{"formula": "tetragonal Cu4PtPd4Co4", "sg": "I4/m", "xc": "EAM (force field)", "arithmetic mean of the Voigt and Reuss shear moduli [GPa]": 45.96, "Hill-averaged Young's modulus [GPa]": 124.9, "elastic constant C11 [GPa]": 181.6, "elastic constant C12 [GPa]": 125.9, "elastic constant C13 [GPa]": 131.6, "elastic constant C33 [GPa]": 183.1}
{"formula": "trigonal Zn7CaO8", "sg": "P3m1", "xc": "rigid-ion Morse (force field)", "arithmetic mean of the Voigt and Reuss shear moduli [GPa]": 29.35, "Hill-averaged Young's modulus [GPa]": 82.03, "elastic constant C11 [GPa]": 180.2, "elastic constant C12 [GPa]": 127.7, "elastic constant C13 [GPa]": 113.4, "elastic constant C33 [GPa]": 145.0}